Computed values

[r²SCAN] monoclinic Al3Ga2Mg2 (space group C2/m, no. 12): volume = 18.2 Å³/atom
[GGA-PBEsol] TiGe (space group Cmcm): volume = 15.6 Å³/atom
[r²SCAN] triclinic CdAuAgO4 (space group P-1, no. 2): volume = 12.6 Å³/atom
[HSEsol] monoclinic Na3HClF (space group C2/m, no. 12): volume = 16.2 Å³/atom
[r²SCAN+SOC] tetragonal YMg2Sr (space group P4/mmm, no. 123): volume = 31.9 Å³/atom
[PET-OMat-S (machine-learned potential)] tetragonal SnPb4SSe4 (space group I4/m, no. 87): volume = 29.0 Å³/atom
[r²SCAN+rVV10] BaCuAlSi2 (space group I-4m2): volume = 19.7 Å³/atom
[GGA-PBEsol] orthorhombic IrCo3Ce2B4C2 (space group C222, no. 21): volume = 11.1 Å³/atom